Simulation summary

| formula | system | theory | remark | ⁷¹Ga C_Q [MHz] |
|---|---|---|---|---|
| amorphous InGaZnO4 of low density (5.53 g/cm³) | Ga atom (bonded to 5 O; 3.76 Å from the defect) at an O vacancy holding one H (charge +1; as H on metal; the missing O was bonded to 1 Ga and 3 Zn; nearest metals Ga at 1.9 Å, Zn at 2.1 Å, Zn at 2.7 Å, Zn at 3.3 Å and Zn at 3.4 Å) | HSE06 on r2SCAN geometries | such values missed their lab check; a learned potential made the glass | -11.4 |